Crystal  Symmetry  Functional  Result
Ca<sub>3</sub>AuIn<sub>3</sub>Si<sub>2</sub>  P-62m  r²SCAN  ρ × λ (worst axis) 46.5 ×10⁻¹⁶ Ω m²
Ta<sub>4</sub>ZnC<sub>3</sub>  P6<sub>3</sub>/mmc  r²SCAN  imaginary part of the dielectric constant due to interband transitions at 0.5 eV 45; imaginary part of the dielectric constant due to interband transitions at 0.75 eV 35; imaginary part of the dielectric constant due to interband transitions at 1 eV 38; imaginary part of the dielectric constant due to interband transitions at 1.25 eV 36; imaginary part of the dielectric constant due to interband transitions at 1.5 eV 39; imaginary part of the dielectric constant due to interband transitions at 2 eV 23
LaSc2MgPt2  P-3m1  r²SCAN  shear modulus 22.8 GPa; E 62.2 GPa; Poisson's ratio ν 0.36; D<sub>calc</sub> 8.09 g/cm3; bulk modulus of elasticity 72.9 GPa; Ranganathan–Ostoja-Starzewski anisotropy index 0.97
Ti<sub>4</sub>CoN<sub>2</sub>  Cmcm  r²SCAN  volume scaling exponent of the magnetic moment 5.26; bulk modulus of elasticity 215 GPa